Crystal	Case	Method	Remark	Average initial-state Ge 2p core-level shift (CLS, binding-energy scale) from pristine bulk for 2 atoms in the shell 4.1 Å from the defect center, lower in value of the shell's 2 environments [eV]	Initial-state Ge 2p core-level binding energy shift relative to the pristine crystal for an atom 4.1 Å from the defect center (higher value of 2 inequivalent site types at that distance) [eV]
germanium-I	point defect Au_Ge, using measured cell parameters, net charge -1	r²SCAN	such values missed their lab check; the ground state's spin is unsure; one k-point can split like atoms by about 0.3 eV	-0.40	-0.33